{"formula": "Tc2Cl8F", "sg": "C2/m, #12", "xc": "r2SCAN+rVV10", "occupation n_4d per Tc atom": 5.0, "mean energy of the filled technetium 4d states measured from the Fermi level [eV]": -3.45, "occupation n_3p per Cl atom": 5.2, "mean energy of the filled chlorine 3p states measured from the Fermi level [eV]": -2.62, "occupation n_2p per F atom": 5.6, "mean energy of the filled fluorine 2p states measured from the Fermi level [eV]": -5.57}
{"formula": "Ca3Co2Cu2As4", "sg": "P-3m1, #164", "xc": "DFT-r2SCAN", "occupation n_3d per Co atom": 7.8, "mean energy of the filled cobalt 3d states measured from the Fermi level [eV]": -2.28, "occupation n_3d per Cu atom": 9.8, "mean energy of the filled copper 3d states measured from the Fermi level [eV]": -3.20, "occupation n_4s per As atom": 1.7, "mean energy of the filled arsenic 4s states measured from the Fermi level [eV]": -11.28}
{"formula": "PrGeBO5", "sg": "P3_1, #144", "xc": "DFT-r2SCAN", "occupation n_2p per B atom": 1.0, "occupied B 2p band center relative to the valence band maximum [eV]": -5.56, "occupation n_2p per O atom": 4.9, "occupied O 2p band center relative to the valence band maximum [eV]": -2.60}
{"formula": "NiAg2Zn5", "sg": "I4/mmm, #139", "xc": "DFT-r2SCAN", "occupation n_3d per Ni atom": 9.1, "mean energy of the filled nickel 3d states measured from the Fermi level [eV]": -1.81, "occupation n_4d per Ag atom": 9.9, "mean energy of the filled silver 4d states measured from the Fermi level [eV]": -5.42, "occupation n_3d per Zn atom": 10, "mean energy of the filled zinc 3d states measured from the Fermi level [eV]": -7.82}
{"formula": "SbAsO4", "sg": "P21/m", "xc": "r2SCAN+rVV10", "occupation n_5s per Sb atom": 1.6, "occupied Sb 5s band center relative to the valence band maximum [eV]": -5.51, "occupation n_5p per Sb atom": 1.4, "occupied Sb 5p band center relative to the valence band maximum [eV]": -3.92, "occupation n_4s per As atom": 0.5, "occupied As 4s band center relative to the valence band maximum [eV]": -9.28}
{"formula": "Am2TaVO6", "sg": "P2_1/c, #14", "xc": "r2SCAN+U", "occupation n_3d per V atom": 3.4, "mean energy of the filled vanadium 3d states measured from the Fermi level [eV]": -1.40, "occupation n_2p per O atom": 4.9, "mean energy of the filled oxygen 2p states measured from the Fermi level [eV]": -5.28}
{"formula": "C10H14B2Cl4N2O4Pd", "sg": "P-1, #2", "xc": "r2SCAN+rVV10", "occupation n_3p per Cl atom": 5.5, "occupied Cl 3p band center relative to the valence band maximum [eV]": -1.97}
{"formula": "Nb14FeIr", "sg": "P4/mmm, #123", "xc": "DFT-r2SCAN", "occupation n_4d per Nb atom": 4.2, "mean energy of the filled niobium 4d states measured from the Fermi level [eV]": -1.83, "occupation n_3d per Fe atom": 6.7, "mean energy of the filled iron 3d states measured from the Fermi level [eV]": -2.21, "occupation n_5d per Ir atom": 7.8, "mean energy of the filled iridium 5d states measured from the Fermi level [eV]": -3.49}
{"formula": "Fe2NiPt5", "sg": "Pbam", "xc": "DFT-r2SCAN", "occupation n_3d per Fe atom": 6.4, "mean energy of the filled iron 3d states measured from the Fermi level [eV]": -4.18, "occupation n_3d per Ni atom": 8.7, "mean energy of the filled nickel 3d states measured from the Fermi level [eV]": -2.25, "occupation n_5d per Pt atom": 9.0, "mean energy of the filled platinum 5d states measured from the Fermi level [eV]": -3.78}
{"formula": "C22H20N6O10Zn", "sg": "P-1, #2", "xc": "r2SCAN+rVV10", "occupation n_2p per N atom": 3.6, "occupied N 2p band center relative to the valence band maximum [eV]": -5.01, "occupation n_1s per H atom": 0.6, "occupied H 1s band center relative to the valence band maximum [eV]": -6.74}
{"formula": "C19H17NS", "sg": "P-1, #2", "xc": "r2SCAN+rVV10", "occupation n_2p per C atom": 2.9, "occupied C 2p band center relative to the valence band maximum [eV]": -4.30, "occupation n_1s per H atom": 0.7, "occupied H 1s band center relative to the valence band maximum [eV]": -5.28, "occupation n_2p per N atom": 3.6, "occupied N 2p band center relative to the valence band maximum [eV]": -3.06}
{"formula": "Mg30AlTiO32", "sg": "P4/mmm, #123", "xc": "r2SCAN+U", "occupation n_3p per Al atom": 0.7, "occupied Al 3p band center relative to the valence band maximum [eV]": -8.92, "occupation n_3d per Ti atom": 3.2, "occupied Ti 3d band center relative to the valence band maximum [eV]": -0.92, "occupation n_2p per O atom": 5.5, "occupied O 2p band center relative to the valence band maximum [eV]": -7.09}